AlInO3 (space group R3c) | PBEsol | computed energy band gap 2.40 eV